ReO3 (P6/mmm, #191)
functional: DFT-PBEsol
near-Fermi-level density of states (DOS, window half-width ≈ 0.2 eV): 0.195 states/eV per atom
mean carrier speed at the Fermi energy: 7.513 10⁵ m/s

Sr4Ag6AlGa (Fmm2, #42)
functional: DFT-PBEsol
atomic volume: 25.3 Å^3/atom

Pb4GeSi7 (P3m1, #156)
functional: WC
remark: doubtful: the cell's symmetry or starting geometry may have kept it from a lower structure
near-Fermi-level density of states (DOS, window half-width ≈ 0.4 eV): 0.412 states/eV per atom

Mn3Pb (Pm-3m, #221)
functional: r2SCAN+rVV10
remark: not the ground state
magnetic moment per atom: 2.97 μB per atom

Ir3Fe (Cmcm, #63), biaxial ε∥ = +2%, (001) plane
functional: DFT-HSE06
magnetic moment per atom: 0.00 μB per atom

Pt2ZnPb2 (P-3m1, #164), in the Pt2ZnGa2 lattice
functional: PET-OMat-S (machine-learned potential)
elastic tensor component C44: 55.47 GPa
Poisson's ratio from the Hill-averaged bulk and shear moduli: 0.447

B3Al3As2Sb4 (P3m1, #156)
functional: PET-OMAD-S (machine-learned potential)
K0: 67 GPa

LiBi (R-3m, #166)
functional: SevenNet-l3i5 (machine-learned potential)
atomic volume: 24.6 Å^3/atom

Cu2NiSnO4 (P2/m, #10), ↑↓↑↓ spin order
functional: HSEsol
max. atomic spin moment ms: 1.692 Bohr magnetons
relative energy E_rel (ferromagnetic start = 0): -3.338 meV per Ni atom

As2O3 (R3m, #160), -3% uniaxial strain parallel to [1-100]
functional: rVV10
remark: doubtful: it relaxed to a cell whose proportions differ from the given one's by over 8%
orientationally averaged effective hole mass (harmonic average): 1.083 mₑ
strain energy: 5.622 meV atom⁻¹
uniaxial stress (tension positive): -3.279 GPa

Ni4InSn2Sb (I4/mmm, #139)
functional: rev-vdW-DF2
near-Fermi-level density of states (DOS, window half-width ≈ 0.2 eV): 0.624 states/eV per atom

TiRhCoIn (I-4m2, #119)
functional: PET-OMat-S (machine-learned potential)
heat of formation: -0.43 eV/atom